First-principles data

formula	case	theory	remark	result
NH₂/NH-terminated β-Si₃N₄(0001) (6.0 and 6.0 nm⁻², respectively)	reaction N-H* + N-Ti(OiPr)3* → (N)2Ti(OiPr)2* + iPrOH (later ligand exchange; following N-H* + Ti(OiPr)4 → N-Ti(OiPr)3* + iPrOH; the grafted Ti is bonded to one NH of the surface), 1.50 nm² cell	r2SCAN+rVV10	may be largely strain	E_HOMO − E_vac of the slab after the reaction step with any gaseous product removed -4.50 eV; post-reaction slab LUMO (vs. vacuum, any volatile product removed) -1.44 eV; difference in surface-normal dipole per cell, reacted surface without any gaseous product minus the step's starting surface (positive towards the vacuum) -0.14 e Å
amorphous SiO₂ surface with 4.1 OH groups per square nanometer	reaction O-H* + SiH3Cl → O-SiH3* + HCl (first ligand exchange), 1.45 nm² cell	r2SCAN+rVV10	one patch of a glass that a learned potential made	energy of the slab's highest occupied state with respect to vacuum prior to reaction -8.14 eV; E_LUMO − E_vac of the slab before reaction -1.94 eV; change in outward electric dipole moment per cell on forming the activated complex from the unreacted surface -0.30 e Å
Si0.5Ge0.5(100), with OH on each dimer's Si and H on its Ge, on alternate sides of the row	etch step (*Ge)(*GeH)(*Si)Si(OH) + HCl(g) → (*Ge)(*Si)SiCl(OH) + *GeH2 (HCl breaking the Si-Ge dimer bond), at the Si that starts bonded to O at 1.66, Si at 2.36, Ge at 2.40 and Ge at 2.46 Å, whose 2.46 Å bond breaks, 1.22 nm² cell	r2SCAN+rVV10	its k-points omit Γ, so the gap may be too wide; one random arrangement of the alloy	energy of the highest occupied state of the initial slab, referenced to vacuum -4.73 eV; vacuum-aligned LUMO level of the starting slab -3.24 eV; vacuum-referenced energy of the slab's highest occupied state after reaction and desorption of any volatile product -4.83 eV; E_LUMO of the reacted slab (E_vac = 0, any gas product removed) -3.27 eV
Si(100)-(2×1), with one Br on each dimer atom	etch step (*Si)2SiBr2 + HF(g) → (*Si)SiBr2F + *SiH (HF breaking the Si-Si back bond; once the site has reacted with 1 Br2), 1.18 nm² cell	r2SCAN+rVV10	includes the strain of a crowded layer; its k-points omit Γ, so the gap may be too wide; one ligand starts as a bridge to another atom	energy of the highest occupied state of the initial slab, referenced to vacuum -5.82 eV; vacuum-aligned LUMO level of the starting slab -4.41 eV